transition-state theory on r²SCAN+rVV10 predicts that the reaction Al-O + H2S → Al-SH + H-O of one molecule with one Al-O bond in amorphous LaAlO3 (at one 1.73 Å bond picked for a low transition state, with the attacked Al bonded to 4 O, and the leaving O to 2 Al and 1 La at angles of 114° and 138° to the bond) (remark: not checked against measurements; a learned potential made the glass; other bonds change too; the search is unsure in glasses with a metal; the attacked bond doesn't fully break; includes a lasting rearrangement of the glass; no tunnelling or back reaction) has a log10 of the rate per bond in s⁻¹ (in equilibrium with the gas at 1 bar, 400 °C) of -4.0 and a log10 of the rate per bond in s⁻¹ (in equilibrium with the gas at 1 bar, 900 °C) of -0.2. HSE06//r²SCAN+rVV10 gives the removal of one surface atom as InCl(g) on In0.5Ga0.5As(110) slab, initially bare, with Cl surface coverage of 2.7 atoms per square nanometre (surface unit cell of 1.46 nm²) (remark: not checked against measurements; a rebuilt layer, which a real surface needn't reach; an upper bound; the alloy is an ordered stand-in) a removal energy (at the easiest site found, with any ligands taken from the surface) of 2.23 eV. RPBE-D3(0) on r²SCAN+rVV10 geometries predicts that O/1H-WSe2 (one O atom, pristine free-standing monolayer) (remark: barely checked against measurements; a lower site may be missing) has a binding energy (at its deepest site, against the free atom, positive if bound) of 2.65 eV and an energy relative to ½ O2 (at its deepest site) of 0.24 eV. HSE06 on r²SCAN geometries gives an O atom (bonded to 3 Ga; 2.84 Å from the defect) at two interstitial H from a split H2 (charge 0; as one H on metal and a hydroxyl; the metals nearest to either H are Ga at 1.6 Å, Ga at 2.4 Å, Ga at 2.5 Å, Zn at 2.8 Å and Ga at 3.0 Å) in a-GaZnO (Ga:Zn = 5:1) (remark: such values missed their lab check; a learned potential made the glass) a quadrupole coupling C_Q of ¹⁷O of 3.24 MHz. r²SCAN-D4/SMD//B3LYP-D4 predicts that the aqueous Si-N bond-breaking etch reaction between two HF molecules and the Si(NHSiH3)2F-NHSiH3 cluster model of SiN_x (associative mechanism, not the lowest pathway located, 3 additional explicit waters, preformed etchant complex at 1 mol/L) (remark: this method missed its lab check; ωB97M-V's Si-N barriers are far below those from measured etch rates) has a Gibbs energy barrier at 25 °C (largest rise from the reactants or any minimum reached first) of 67.4 kJ/mol. LAK on r²SCAN geometries gives an O atom (bonded to 2 Ga and 2 Zn; 2.92 Å from the defect) at an O vacancy holding one H (charge -1; as H on metal; the missing O was bonded to 3 Ga; nearest metals Ga at 1.7 Å, Ga at 1.8 Å, Ga at 2.2 Å, Zn at 2.9 Å and Ga at 3.1 Å) in a-GaZnO (Ga:Zn = 2:1) (remark: such values missed their lab check; a learned potential made the glass; metals trap two of the electrons) a quadrupole coupling C_Q of ¹⁷O of 3.02 MHz. HSE06 on r²SCAN geometries predicts that an O atom (bonded to 2 In and 2 Ga at 1.85 to 2.26 Å) in a-InGaO (In:Ga = 1:2) (quenched sample no. 8, free of defects) (remark: such values missed their lab check; a learned potential made the glass) has a quadrupole coupling C_Q of ¹⁷O of 3.11 MHz. HSE06 on r²SCAN geometries predicts that an In atom (bonded to 5 O; to 6 O without the defect; 3.47 Å from the defect) at an O vacancy (charge +2; the missing O was bonded to 4 In; nearest metals In at 2.3 Å, In at 2.7 Å, In at 2.7 Å, In at 2.9 Å and In at 3.5 Å) in a-InZnO (In:Zn = 5:1) (remark: such values missed their lab check, which had only other elements; a learned potential made the glass; includes a lasting rearrangement of the glass; the sign means little, as η is near 1) has a quadrupole coupling C_Q of ¹¹⁵In of 275 MHz. ωB97M-V/SMD//B3LYP-D4 with no outer waters gives the [Cr(C2H3O2)2(H2O)4]⁺ cation in water (octahedral, quartet, ligand bound by 2 carboxyl O; ligand, in any protonation state: acetate) a HOMO energy of -10.592 eV, a LUMO energy (may be a diffuse state) of 0.203 eV, a continuum solvation energy of -322.8 kJ/mol and a dipole moment (about the center of mass) of 9.16 D. r²SCAN+rVV10//rev-vdW-DF2 predicts that the sublimation Nb2(OiPr)8(OMe)2(s) → Nb2(OiPr)8(OMe)2(g) (hypothetical molecular crystal isostructural with the Ta analogue, space group P-1, 1 f.u. per primitive cell) (remark: the same calculation in rev-vdW-DF2 missed its lab check on differences between like compounds) has a static sublimation energy (no vibrations) of 152.4 kJ/mol and a sublimation enthalpy at 298 K of 150.1 kJ/mol. r2SCAN predicts that a Ga atom (neighbours O at 1.79, 1.80, 1.89 and 1.91 Å; nearest metal In at 2.80 Å; 2.71 Å from the defect) at an O vacancy (charge +2; the missing O was bonded to 3 Ga; nearest metals Ga at 2.4 Å, Ga at 2.7 Å, Ga at 2.9 Å, Ga at 3.3 Å and Ga at 3.5 Å) in amorphous In-Ga-Zn oxide (In:Ga:Zn = 1:4:1) (remark: not checked against measurements; a learned potential made the glass; without the cell's charged background, about 0.2 eV higher per unit of positive charge; with the core hole its sign may differ) has an initial-state Ga 1s binding-energy shift (relative to its element's mean in the defect-free film) of 0.37 eV and an initial-state Ga 1s binding-energy shift (relative to the same atom without the defect) of 0.37 eV. r²SCAN+rVV10 predicts that (001)-oriented polar orthorhombic Hf0.5Zr0.5O2 (space group Pca2_1) between short-circuited (110)-oriented tungsten electrodes (8 cation planes thick, ordered alloy, bcc W strained to fit the film, abrupt single-domain model, polarization counted from cubic fluorite, polarized from bottom to top, with one added H atom in the bottom electrode, one per 79 Å², neutral cell, planes counted from the interface that the polarization points away from) (remark: not checked against measurements) has a defect-induced band shift relative to the Fermi level in cation plane 7 of 0.00 eV and a defect-induced band shift relative to the Fermi level in cation plane 8 of 0.00 eV. r²SCAN+rVV10 with HSE06 band edges gives interstitial Pt in 2H-WSe2 (P63/mmc) (in the growth that favours it most, with chemical potentials relative to the elements of -0.19 eV for Pt) (remark: a lower state may be missing; not checked against measurements) a formation energy with Fermi level at valence band top (charge -1) of 4.57 eV. LAK on r²SCAN geometries predicts that an O atom (bonded to 3 In and 1 Ga; to 2 In and 1 Ga without the defect; 2.48 Å from the defect) at an O vacancy holding one H (charge -1; as H on metal; the missing O was bonded to 1 In, 2 Ga and 1 Zn; nearest metals Ga at 1.6 Å, Ga at 1.8 Å, Zn at 2.5 Å, In at 2.8 Å and Ga at 3.3 Å) in amorphous phase of In-Ga-Zn-O with 2:3:1 cation stoichiometry (remark: such values missed their lab check; a learned potential made the glass; metals trap two of the electrons, and in HSE06 such forms are almost never as stable as charge +1) has a quadrupole coupling C_Q of ¹⁷O of 3.14 MHz. HSE06 gives the (C_O–W_Hf) defect complex in HfZrO4 (Pc) (polar orthorhombic phase, Hf and Zr in alternate (001) planes, charge -1, spin 1/2, on the O site with 1 Hf and 2 Zr at a mean 2.11 Å, about C1 symmetry, nucleus: O with 1 W at 2.02 Å, 1 Zr at 2.15 Å and 1 Hf at 2.16 Å, 2.02 Å from the atom with the most spin) an isotropic ¹⁷O hyperfine coupling a of 1.25 MHz, an axial ¹⁷O hyperfine coupling b (A∥ = a + 2b) of -5.02 MHz, a quadrupole coupling eQVzz/h of ¹⁷O of 2.58 MHz, a field-gradient asymmetry η of 0.84, a net spin on the atom (in its Voronoi cell) of 0.048 electrons and a net p spin on the atom (in its PAW sphere) of 0.013 electrons. rev-vdW-DF2 predicts that the reaction CH3CH(CH3)OH* → CH3CH(CH3)O* + H* on Ru(0001) precovered with 0.6 cymene per nm² (1.59 nm² cell, cymene: p-cymene) has a O-H distance in the transition state (breaking bond) of 1.42 Å, a magnitude of the transition state's imaginary frequency (rigid slab) of 1176 cm-1, a net Bader charge on the adsorbate in the transition state of -0.37 e and a zero-point correction to the forward barrier of -0.24 eV.